DFT results

1T-TaS2 was studied in r2SCAN+D3(BJ), where its calculated density equals 7.013 g cm⁻³, its average nearest-neighbor distance ⟨dNN⟩ equals 2.464 Å, its lattice parameter a equals 3.363 Å, its c-axis length equals 5.925 Å and its average distance from Ta to its 6 nearest neighbors equals 2.464 Å. As measured, TaS2 (P-3m1) has a density of 7.1 g/cm³ (1s, pycnometry) and a = 3.36, c = 5.9 Å (1T, 298 K, powder X-ray diffraction). MoWCr2Ni2 (space group Pmma) (superlattice with 2/2 periodicity) was studied in r2SCAN, where its calculated density equals 11.21 g cm⁻³, its average nearest-neighbor distance ⟨dNN⟩ equals 2.459 Å, its lattice parameter a equals 4.563 Å, its lattice parameter b equals 4.770 Å, its c-axis length equals 6.824 Å and its average distance from W to its 16 nearest neighbors equals 2.796 Å. TaTi (space group P-3m1) (superlattice with 4/4 periodicity) was studied in r2SCAN, where its calculated density equals 10.62 g cm⁻³, its average nearest-neighbor distance ⟨dNN⟩ equals 2.886 Å, its lattice parameter a equals 2.910 Å, its c-axis length equals 19.52 Å, its average distance from Ti to its 12 nearest neighbors equals 2.905 Å and its average distance from Ta to its 12 nearest neighbors equals 2.968 Å. Within r2SCAN, V2SiGeO4 (space group R-3m) (superlattice with 2/2 periodicity) is found to have a calculated density of 4.876 g cm⁻³, an average nearest-neighbor distance ⟨dNN⟩ of 1.934 Å, a lattice parameter a of 2.910 Å, a c-axis length of 74.31 Å, an average distance from Ge to its 2 nearest neighbors of 2.162 Å and an average distance from Si to its 2 nearest neighbors of 1.799 Å. Ti4CrWAl2Ga2 (space group Pm) (superlattice with 4/4 periodicity) was studied in PBEsol, where its calculated density equals 6.606 g cm⁻³, its average nearest-neighbor distance ⟨dNN⟩ equals 2.559 Å, its lattice parameter a equals 6.787 Å, its lattice parameter b equals 3.383 Å, its c-axis length equals 13.59 Å and its β angle of the conventional unit cell equals 90.07 degrees. Within r2SCAN, LiYbAg2Sb2 (space group P-3m1) is found to have a calculated density of 7.969 g cm⁻³, an average nearest-neighbor distance ⟨dNN⟩ of 2.867 Å, a lattice parameter a of 4.594 Å, a c-axis length of 7.289 Å and an average distance from Sb to its 10 nearest neighbors of 3.066 Å. Within r2SCAN, TaPdPtNi (space group P4/nmm) (superlattice with 1/1 periodicity) is found to have a calculated density of 15.60 g cm⁻³, an average nearest-neighbor distance ⟨dNN⟩ of 2.713 Å, a lattice parameter a of 3.837 Å, a c-axis length of 7.822 Å, an average distance from Pt to its 12 nearest neighbors of 2.727 Å and an average distance from Pd to its 12 nearest neighbors of 2.734 Å. NbMo4 (space group I4/m) was studied in r2SCAN, where its calculated density equals 9.838 g cm⁻³, its average nearest-neighbor distance ⟨dNN⟩ equals 2.741 Å, its lattice parameter a equals 7.113 Å, its c-axis length equals 3.181 Å and its average distance from Nb to its 8 nearest neighbors equals 2.772 Å. Co2NiAl (space group Fm-3m) was studied in PBEsol, where its calculated density equals 7.764 g cm⁻³, its average nearest-neighbor distance ⟨dNN⟩ equals 2.418 Å, its lattice parameter a equals 5.584 Å and its average distance from Co to its 8 nearest neighbors equals 2.418 Å. TaNbCo (space group P4/nbm) (2 + 2 superlattice) was studied in r2SCAN, where its calculated density equals 12.00 g cm⁻³, its average nearest-neighbor distance ⟨dNN⟩ equals 2.561 Å, its lattice parameter a equals 6.077 Å, its c-axis length equals 9.977 Å, its average distance from Ta to its 15 nearest neighbors equals 2.970 Å and its average distance from Nb to its 15 nearest neighbors equals 2.977 Å. Within HSE06, GaBiAl2O6 (space group R3) (2 + 2 superlattice) is found to have a calculated density of 7.079 g cm⁻³, an average nearest-neighbor distance ⟨dNN⟩ of 1.939 Å, a lattice parameter a of 5.123 Å, a c-axis length of 26.55 Å, an average distance from Bi to its 6 nearest neighbors of 2.346 Å and an average distance from Ga to its 6 nearest neighbors of 2.058 Å. Within HSE06, SnGeSi6 (space group P2221) (2 + 2 superlattice) is found to have a calculated density of 3.407 g cm⁻³, an average nearest-neighbor distance ⟨dNN⟩ of 2.392 Å, a lattice parameter a of 5.606 Å, a lattice parameter b of 11.18 Å, a c-axis length of 5.597 Å and an average distance from Ge to its 4 nearest neighbors of 2.437 Å.